First-principles data

When F5O7V6 (P1, triclinic) is calculated with r2SCAN+U, the 3d orbital population per V atom (occupied states) is 3.0, the vanadium 3d band centre (filled states only, valence band top at zero) is -2.74 eV, the 2p orbital population per O atom (occupied states) is 5.0, the oxygen 2p band centre (filled states only, valence band top at zero) is -4.25 eV, the 2p orbital population per F atom (occupied states) is 5.6 and the fluorine 2p band centre (filled states only, valence band top at zero) is -6.86 eV. When GaNV2 (P63/mmc, hexagonal) is calculated with r2SCAN (remark: With all its spins parallel, the crystal lies 10 meV per spin above this order in r2SCAN, which is far less than in the model. So its spins don't follow the model, and none of these values can be relied on), the Curie–Weiss θ is -438 K. When CaGa2NiRu (I-4m2, tetragonal) is calculated with r2SCAN, the plasma energy is 2.76 eV, the vF,rms is 4.55 ×10⁵ m/s, the interconnect figure of merit ρλ is 30.7 ×10⁻¹⁶ Ω m², the minimum plasma frequency is 1.14 eV, the max. plasma freq. is 3.29 eV and the resistivity × MFP along the best axis is 22.3 ×10⁻¹⁶ Ω m². When C9H6N3O7Tb (P-1, triclinic) is calculated with r2SCAN+rVV10, the elastic tensor component C44 is 23.7 GPa, the elastic tensor component C55 is 9.3 GPa, the elastic tensor component C66 is 21.9 GPa, the elastic tensor component C14 is -8.3 GPa, the elastic tensor component C15 is 1.4 GPa and the elastic tensor component C16 is -15.8 GPa. When marcasite-type ruthenium diphosphide (Pnnm, orthorhombic) is calculated with r2SCAN, the band gap pressure coefficient is -0.3 meV/GPa, the computed dE_g/d ln V is 0.07 eV, the computed V(∂Eg^dir/∂V) is -1.42 eV and the bulk modulus of elasticity is 197 GPa. We ran r2SCAN + SOC on Na7O24P7Y2 (P2/c, monoclinic) and found that its valence-band spin-splitting energy is 0.00 meV, its coefficient α of the SOC-induced valence-band spin splitting is 0.00 eV Å, its CB spin splitting is 0.00 meV and its spin-splitting coefficient α for conduction electrons is 0.00 eV Å. We ran r2SCAN on Ba3Ga4Ge4 (C2/m, monoclinic) and found that its volume is 25.8 A^3/atom. We ran r2SCAN on CrSe3V (R-3, rhombohedral) and found that its volume is 20.2 A^3/atom. We ran r2SCAN on CuHf2Pt2Zn (Ibam, orthorhombic) and found that its spectral reflectance R(λ) at 450 nm is 49 %, its spectral reflectance R(λ) at 550 nm is 56 %, its spectral reflectance R(λ) at 633 nm is 57 % and its spectral reflectance R(λ) at 650 nm is 57 %. We ran r2SCAN on Ga4NiV3 (Pmn21, orthorhombic) and found that its formation energy per atom is -0.24 eV per atom. We ran r2SCAN on CuGa (Pnma, orthorhombic) and found that its formation energy per atom is -0.05 eV per atom. We ran r2SCAN on Zr2VPd9 (P4/mmm) and found that its electric field gradient (EFG) Vzz at vanadium nuclei is 0.54 ×10²¹ V/m², its EFG asymmetry parameter η at the V site is 0.00, its V NQCC (absolute value) is 0.681 MHz and its highest pure quadrupole resonance frequency of vanadium is 0.146 MHz. When Na2PuSe6Sn3 (C2/m, monoclinic) is calculated with r2SCAN+rVV10, the distance between the nearest plutonium and selenium atoms is 2.83 Å, the distance between the nearest tin and selenium atoms is 2.89 Å and the distance between the nearest sodium and selenium atoms is 2.97 Å. When GeSc6Se3Si2 (C2/m, monoclinic) is calculated with r2SCAN, the avg. Im ε_inter for λ from 800 to 2500 nm is 17. We ran r2SCAN+rVV10 on MgNa2Te4Zr (P2/m, monoclinic) and found that its volume is 28.6 A^3/atom. We ran r2SCAN+rVV10 on C14H14CoN2O8 (P-1, triclinic) and found that its 2p orbital population per C atom (occupied states) is 2.5, its carbon 2p band centre (filled states only, valence band top at zero) is -6.20 eV, its 2p orbital population per O atom (occupied states) is 4.8 and its oxygen 2p band centre (filled states only, valence band top at zero) is -4.68 eV. When Fe2P-type barium chloride is calculated with r2SCAN+rVV10, the m*_DOS (electrons) is 0.61 m₀, the conduction band effective density of states Nc at 300 K is 1.2e+19 per cm³, the splitting between the lowest and second-lowest conduction bands is 1.02 eV, the hole eff. mass is 2.6 m₀, the hole density-of-states effective mass is 8.8 m₀ and the valence band effective density of states Nv at 300 K is 6.6e+20 per cm³. We ran r2SCAN on Y17Al12 (I-43m) and found that its electric field gradient (EFG) Vzz at aluminum nuclei is 2.16 ×10²¹ V/m², its EFG asymmetry parameter η at the Al site is 0.19, its Al NQCC (absolute value) is 7.66 MHz and its highest pure quadrupole resonance frequency of aluminum is 2.28 MHz. We ran r2SCAN on 2H-silver nickelate (P63/mmc, hexagonal) and found that its Curie point temperature is 281 K, its mean-field transition temperature TMF is 340 K, its Curie–Weiss θ is 340 K and its bandwidth of spin-wave excitations is 288 meV. When PSe3Zr3 (P21/m, monoclinic) is calculated with r2SCAN, the resistivity–mean free path product along the worst axis is 149 ×10⁻¹⁶ Ω m². We ran r2SCAN+rVV10 on C4H10N2O (P21/c, monoclinic) and found that its average partial charge on carbon by Bader partitioning is 0.60 e, its average partial charge on hydrogen by Bader partitioning is 0.15 e, its average partial charge on oxygen by Bader partitioning is -1.30 e and its average partial charge on nitrogen by Bader partitioning is -1.32 e. When PS2SnY4 (P2/m, monoclinic) is calculated with r2SCAN, the formation energy per atom is -1.79 eV per atom. We ran r2SCAN on Os2Zr (P63/mmc, hexagonal) and found that its G-modulus is 97.4 GPa, its E is 262 GPa, its Poisson ratio is 0.34, its theoretical density is 15.6 g/cm^3, its bulk modulus of elasticity is 280 GPa and its A^U is 0.13. We ran r2SCAN on Ba3F3N (P21/m, monoclinic) and found that its hole effective mass along the b axis is 1.9 m₀ and its mh* along a is 7.9 m₀.